CrP4 [C2/c], neutral Cr vacancy, Cr-rich by DFT (r2SCAN) -> ΔEf without atomic relaxation 2.67 eV, change in net magnetic moment 4 Bohr magnetons
Ni21Sn2P1.333B4.667 [Fm-3m, No. 225], configurationally random alloy by DFT (r2SCAN) -> mean atomic volume 10.3 Å^3/atom
Rb2SSb2Se3 [P1, No. 1], F_Se defect, 1a (0.8, 0.63, 0.46), allowed μi giving the lowest defect ΔHf by r²SCAN+rVV10 with HSE06 band edges -> E_form at the VBM (q = +1) -0.39 eV, E_form at the VBM (q = -1) 2.37 eV
Bi2OS2 [Ibam, No. 72] by hybrid DFT (HSE06) -> calculated band gap of the monolayer 2.29 eV
Hf2MgO5 [Cmcm, No. 63], Li_Mg defect by r²SCAN with HSE06 band edges -> no-phonon line energy for electron trapping by the defect in charge state 0 4.98 eV, relaxation energy E_rel (electron capture, initial charge 0) 1.68 eV, average phonon energy ⟨ħω⟩ for electron trapping at a defect of charge 0 53 meV, lower bound to the Huang-Rhys S factor for electron capture at a centre in charge state 0 31.7, classical CC-diagram barrier to nonradiative electron trapping by a defect of charge 0 1.61 eV, PL peak position for radiative electron capture by the 0 charge state 3.30 eV
ordered Mg0.75Zn0.25Te [P-43m, No. 215], (110)-oriented surface, Mg2Te2-terminated, with MgZnTe2 beneath, from the bulk band edges by hybrid DFT (HSE06) -> ionization energy 6.11 eV
N3Sr2V [C2/c, No. 15], N_i defect by r²SCAN with HSE06 band edges (remark: further charges may be stable) -> number of unpaired spins in charge state +3 0.00, number of unpaired spins in charge state +1 0.00, number of unpaired spins in charge state 0 1, number of unpaired spins in charge state -1 0.00
yttrium dititanate [C2/m, No. 12], (111)-oriented surface, O-terminated, with O and Y beneath by DFT (r2SCAN) -> ESS − EV (filled surface states) 0.14 eV, isotropic surface stress f (tensile positive) 0.0 N/m
Ta2MoO6 [C2/m], (310) surface, ending in O over O, TaO and Mo by DFT (r2SCAN) -> isotropic surface stress f (tensile positive) -1.6 N/m
FeNiP [P-62m, No. 189], V_Fe[0] defect, Fe-rich limit by DFT (r2SCAN) -> formation enthalpy 0.13 eV
half-Heusler BiNiSc, (111)-oriented surface, Sc-terminated, with Ni beneath by DFT (r2SCAN) -> work function Φ 3.40 eV
ordered ZnSe0.25S0.75 [P-43m, No. 215], V_Zn defect by r²SCAN with HSE06 band edges (remark: further charges may be stable) -> no-phonon line energy for electron trapping by the defect in charge state -1 1.82 eV, relaxation energy E_rel (electron capture, initial charge -1) 0.39 eV, average phonon energy ⟨ħω⟩ for electron trapping at a defect of charge -1 23 meV, lower bound to the Huang-Rhys S factor for electron capture at a centre in charge state -1 16.9, classical CC-diagram barrier to nonradiative electron trapping by a defect of charge -1 1.29 eV, PL peak position for radiative electron capture by the -1 charge state 1.42 eV